Calculated properties

amorphous HfO₂ with 6.7 OH per 100 Å² of surface, reaction O-H* + MoO2Cl2 → O-MoO2Cl* + HCl at a full inhibitor layer of 3-hexyne (bound by hexyne + H* → C6H11*; 2.5 per nm²), less one molecule per cell,, lateral cell area 1.19 nm², under 10 Pa of gas by transition-state theory on HSE06-D3(BJ)//r²SCAN+rVV10 (remark: not checked against measurements; from a constrained structure, not a true saddle; one patch of a glass that a learned potential made; with estimated vibrations) → log10 of the net rate per site in s⁻¹, ignoring competing reactions (250 °C) 4.2, log10 of the net rate per site in s⁻¹, ignoring competing reactions (400 °C) 4.2, log10 of the net rate per site in s⁻¹, ignoring competing reactions (550 °C) 4.1
clean W(110) surface, reaction [C4H9S]* + MoOF4 → F* + [C4H9S]MoOF3* at a full inhibitor layer of butanethiol (bound by BuSH → C4H9S* + ½ H2; 6.1 per nm²), lateral cell area 1.48 nm², under 10 Pa of gas by transition-state theory on r²SCAN+rVV10 (remark: not checked against measurements; from a constrained structure, not a true saddle; the adsorbed precursor is ionized, so this holds only at about one per cell; the separated products may be too high; the top may be a constrained point on the way into the layer; with estimated vibrations) → log10 of the net rate per site in s⁻¹, ignoring competing reactions (250 °C) -7.9, log10 of the net rate per site in s⁻¹, ignoring competing reactions (400 °C) -6.3, log10 of the net rate per site in s⁻¹, ignoring competing reactions (550 °C) -5.3
amorphous SiO₂ with 4.1 OH per 100 Å² of surface, reaction Co(CO)3(NO) → Co(CO)2(NO)* + CO at a full inhibitor layer of (dimethylamino)trimethylsilane (bound by SiMe3(NMe2) + H* → SiC3H9* + C2H7N; 2.8 per nm²), lateral cell area 1.45 nm², under 10 Pa of gas by transition-state theory on optB88-vdW//r²SCAN+rVV10 (remark: not checked against measurements; one patch of a glass that a learned potential made; the slab has a lower form; with estimated vibrations) → log10 of the net rate per site in s⁻¹, ignoring competing reactions (150 °C) -10.6, log10 of the net rate per site in s⁻¹, ignoring competing reactions (250 °C) -8.5, log10 of the net rate per site in s⁻¹, ignoring competing reactions (350 °C) -7.0
bare Ru(0001), reaction Cu(dmap)2 → Cu(dmap)* + dmap* (Cu(dmap)2 = bis(1-dimethylamino-2-propoxo)copper), 1.57 nm² cell, gas at 10 Pa by transition-state theory on rev-vdW-DF2//r²SCAN+rVV10 (remark: this method missed its lab check on sticking probabilities; a higher saddle may lie on the way; the adsorbed molecule has a nearly broken bond; the product can fall back, so it assumes a further step that takes 1 s; with estimated vibrations) → log10 of the net rate per site in s⁻¹, ignoring competing reactions (150 °C) -0.7, log10 of the net rate per site in s⁻¹, ignoring competing reactions (250 °C) 1.7, log10 of the net rate per site in s⁻¹, ignoring competing reactions (350 °C) 2.0, log10 of the net rate per site in s⁻¹, ignoring competing reactions (450 °C) 1.5
bare TiN(100), reaction [C2H6N]* + RuCpEt(CO)2 → [C2H6N]Ru(C5H5)Et(CO)* + CO (RuCpEt(CO)2 = dicarbonyl(cyclopentadienyl)(ethyl)ruthenium) at a full inhibitor layer of bis(dimethylamino)dimethylsilane (bound by SiMe2(NMe2)2 → SiC4H12N* + C2H6N*; 1.1 per nm²), less one molecule per cell,, 1.78 nm² cell, gas at 10 Pa by transition-state theory on rev-vdW-DF2//r²SCAN+rVV10 (remark: not checked against measurements; an unconfirmed saddle; with estimated vibrations) → log10 of the net rate per site in s⁻¹, ignoring competing reactions (150 °C) -20.0, log10 of the net rate per site in s⁻¹, ignoring competing reactions (250 °C) -16.5, log10 of the net rate per site in s⁻¹, ignoring competing reactions (350 °C) -14.2
clean Cu(111) surface, reaction [C2H3O2]* + Ru(PhEt)(Et-chd) → [C2H3O2]Ru(PhEt)* + Et-chd (Ru(PhEt)(Et-chd) = (1-ethyl-1,4-cyclohexadiene)(ethylbenzene)ruthenium) at a full inhibitor layer of acetic acid (bound by AcOH → C2H3O2* + ½ H2; 6.7 per nm²), less one molecule per cell,, lateral cell area 1.48 nm², under 10 Pa of gas by transition-state theory on r²SCAN+rVV10 (remark: not checked against measurements; from a constrained structure, not a true saddle; the products lie above the transition state; with estimated vibrations) → log10 of the net rate per site in s⁻¹, ignoring competing reactions (150 °C) -15.0, log10 of the net rate per site in s⁻¹, ignoring competing reactions (250 °C) -11.3, log10 of the net rate per site in s⁻¹, ignoring competing reactions (350 °C) -8.8